Compound & Case & Method & Remark & Distance from Y to its nearest bonded O neighbour [Å] & Longest Y–O bond [Å] & Surface–adsorbate Y–O bond length [Å] \\
\hline
hydroxylated cubic bixbyite Y$_{2}$O$_{3}$(111) (3.1 bridging OH/nm²) & surface Y atom (bonded to 5 O, and to O of the adsorbate; 1.5 Å below the adsorbate-free surface's top heavy atom) beside reacted EtOH (split into C2H5O (on Y) and H (on O)), at a coverage of 0.52/nm² & r2SCAN+rVV10 & other products may be lower & 2.18 & 2.49 & 2.19 \\